DFT results

At the DFT-r2SCAN level, langbeinite-type Ba2Zr2Si3O12(110) surface shows a surface energy γ of 1.11 J m-2. According to r²SCAN+rVV10, AgCdInS3 (I-42d) has a bulk elastic modulus of 63 GPa. According to HSE06+D3, Ag2HgGeTe3S (Cm) has a computed direct band gap of 0.79 eV, a computed Eg^SOC of 0.61 eV, a ρ of 6.70 g/cm³ and an energy relative to competing phases of 55 meV per atom. According to r²SCAN+rVV10, Ca2DyRuO6 (C2/m) has a CBM effective mass of 0.97 m0. According to DFT-r2SCAN, stannite-type Cu2FeGeSe4(001) surface has a VBM depth below vacuum of 5.15 eV. According to r²SCAN+rVV10, Ba4As2I (R-3m) has a heat of formation of -1.46 eV atom⁻¹. According to r²SCAN+rVV10, Sc4NiTe (Pnma) has a heat of formation of -0.64 eV atom⁻¹. At the r²SCAN+rVV10 level, Sr3GaN3 (P63/m) shows a heat of formation of -0.86 eV atom⁻¹. According to r²SCAN+rVV10, Mg2ZnSe2S (Cmc21) has a net magnetization of 0.00 μB/atom. According to r²SCAN+rVV10, the (0001) surface of 1T-NbTe2 (P-3m1) has a WF of 4.78 eV. At the r²SCANh level, BiCu2Mg28AlO32 (Cmmm) shows a computed Eg^SOC of 1.80 eV, a ρ of 4.23 g/cm³ and an energy relative to competing phases of 97 meV per atom. At the DFT-HSE06 level, Bi2MgTiO6 (R3) shows a computed direct band gap of 4.25 eV, a computed Eg^SOC of 3.82 eV, a ρ of 7.70 g/cm³ and an energy relative to competing phases of 25 meV per atom. At the DFT-r2SCAN level, Hf4N3 (C2/m) shows a heat of formation of -1.69 eV atom⁻¹. At the DFT-r2SCAN level, La4Zn2O (Fd-3m) shows a ρ of 6.61 g/cm³, an energy relative to competing phases of 32 meV per atom, a cohesive energy of 4.12 eV atom⁻¹ and a D(EF) of 0.47 per eV per atom. According to DFT-r2SCAN, Ca7Ru16SiO48 (Cm) has a G of 47 GPa and an E of 122 GPa. At the r²SCAN+rVV10 level, Nb3Se2 (I4/mmm) shows an equilibrium crystal shape (ECS) elongation of 1, an equilibrium crystal shape (ECS) flatness of 5.05, a largest {hkl} Wulff area fraction of 69 %, a Wulff-shape surface energy Σγ_hkl A_hkl/ΣA_hkl of 0.564 J m-2, an E_form (5 nm NP) of -0.593 eV atom⁻¹ and a sphericity of the Wulff shape of 0.63. According to RPBE, the (121) surface of ThMnAl (Imma) has an E_ads(C) from RPBE of 1.58 eV. At the DFT (LDA) level, V5Ga2C3 (R-3m) shows a ρ of 6.66 g/cm³, an energy relative to competing phases of 0 meV per atom and a D(EF) of 0.49 per eV per atom. At the DFT-r2SCAN level, Lu7Y8InO16(O2)8 (Cm) shows a G of 69 GPa and an E of 181 GPa. According to RPBE, the (010) surface of Sc5Zr4N10 (C2/m) has an E_ads(H) from RPBE of -0.516 eV. According to r²SCAN+rVV10, BiThTe (P4/nmm) has a bulk elastic modulus of 73 GPa. According to RPBE, Sc7Mg5(20-1) surface (Cm) has an E_ads(H) from RPBE of -1.00 eV. According to DFT-r2SCAN, the (110) surface of ZrTaOs (Imma) has a surface energy γ of 2.69 J m-2. According to r²SCAN+rVV10, rock-salt SrPo has a net magnetization of 0.00 μB/atom. At the DFT-r2SCAN level, Sm2W3Si4(100) surface (P21/c) shows a surface energy γ of 1.35 J m-2. At the BEEF-vdW, on RPBE's structures level, TiNb5C5(010) surface (C2/m) shows a ΔE_ads of H* (DFT, BEEF-vdW) of -0.64 eV, an E_ads of OH (BEEF-vdW) of -1.10 eV and a difference in adsorption energies (H minus OH) at the BEEF-vdW level of 0.47 eV. At the DFT-r2SCAN level, BaSm2Te4 (Pnma) shows a ρ of 6.04 g/cm³ and an energy relative to competing phases of -33 meV per atom. At the r²SCAN+rVV10 level, BeCdGe2P4 (I-4) shows a net magnetization of 0.00 μB/atom. According to DFT-r2SCAN, Ti3GeO8 (Cmmm) has a G of 125 GPa and an E of 320 GPa. At the DFT-r2SCAN level, a neutral Ag vacancy in Ag3AsS4 (Pmn21) (Ag-rich) shows a formation enthalpy of 0.82 eV. According to DFT-HSE06, CaTm2Ge4O12 (P4/nbm) has a heat of formation of -2.47 eV atom⁻¹. According to RPBE, RhO2(110) surface (P42/mnm) has a DFT-RPBE OOH adsorption energy of 3.76 eV.